crystal & symmetry & method & VB effective density of states at 300 K [per cm³] & energy separation to the next valence band of the same spin [eV] & depth of the opposite-spin valence-band top below the VBM [eV] \\
\hline
NiSiF6·6H2O & R-3 & r2SCAN+U+rVV10 & 1.1e+21 & 0.00 & 0.28 \\
double perovskite Pr$_{2}$MgIrO$_{6}$ & - & r2SCAN & 1.8e+20 & 0.00 & 0.12 \\
Sr2La6Cu3IrO16 & C2/m & r2SCAN & 5.1e+20 & 0.09 & 0.03 \\
TlGdW$_{2}$O$_{8}$ & No. 164 & r2SCAN & 2.3e+20 & 0.13 & 0.06 \\
BaPu$_{2}$Cl$_{8}$ & No. 2 & r2SCAN+rVV10 & 1.3e+21 & 0.03 & 1.88 \\
BaMnF$_{6}$ & No. 148 & r2SCAN+U & 6.3e+20 & 0.04 & 0.27 \\
NaGdP$_{2}$S$_{6}$ & No. 2 & r2SCAN & 1.5e+20 & 0.06 & 0.02 \\
MgCr2O2(PO4)2 & P1 & r2SCAN+U & 4e+19 & 0.51 & 1.10 \\